At the PBEsol on HSE06 geometries level, S replacing N neighboring Li replacing Ga in GaN (charge +1, spin 1, about Cs symmetry, nucleus: Ga with 4 N at 1.93 to 1.94 Å, 1.94 Å from the atom with the most spin, mean of 4 alike) (remark: the isotropic part lacks core polarization) shows an isotropic ⁶⁹Ga hyperfine coupling a of -37.6 MHz and an axial ⁶⁹Ga hyperfine coupling b (A∥ = a + 2b) of 1.02 MHz.

According to DFT-HSE06, interstitial C in β-Ga2O3 (space group C2/m) (charge +1, spin 1/2, about C1 symmetry, nucleus: Ga with 6 O at 1.91 to 2.10 Å, 2.76 Å from the atom with the most spin) (remark: this charge is never the stable one; the isotropic part lacks core polarization) has an isotropic ⁶⁹Ga hyperfine coupling a of 82.8 MHz and an axial ⁶⁹Ga hyperfine coupling b (A∥ = a + 2b) of 2.20 MHz.

At the DD-PBE0 on HSE06 geometries level, interstitial H neighboring Sn replacing Ga in GaAs (charge +1, spin 1/2, about C3v symmetry, nucleus: Ga with 4 As at 2.45 to 2.47 Å, 4.09 Å from the atom with the most spin, mean of 3 alike) (remark: this charge is never the stable one; the isotropic part lacks core polarization) shows an isotropic ⁶⁹Ga hyperfine coupling a of 19.6 MHz and an axial ⁶⁹Ga hyperfine coupling b (A∥ = a + 2b) of 5.73 MHz.

According to PBEsol on HSE06 geometries, interstitial H neighboring Cd replacing Ga in GaP (charge -1, spin 1/2, about C3v symmetry, nucleus: Ga with 4 P at 2.34 to 2.36 Å, 4.89 Å from the atom with the most spin, mean of 3 alike) (remark: this charge is never the stable one; the isotropic part lacks core polarization) has an isotropic ⁶⁹Ga hyperfine coupling a of 45.8 MHz and an axial ⁶⁹Ga hyperfine coupling b (A∥ = a + 2b) of 0.78 MHz.

At the DFT-HSE06 level, Ga replacing Si neighboring B replacing Si in 4H-SiC (4H polytype, charge -1, spin 1/2, on the hexagonal site of Si and the hexagonal site of Si, about C1 symmetry, nucleus: Ga with 4 C at 1.98 to 2.15 Å, part of the defect, 2.15 Å from the atom with the most spin) (remark: the isotropic part lacks core polarization) shows an isotropic ⁶⁹Ga hyperfine coupling a of -129 MHz and an axial ⁶⁹Ga hyperfine coupling b (A∥ = a + 2b) of 41.4 MHz.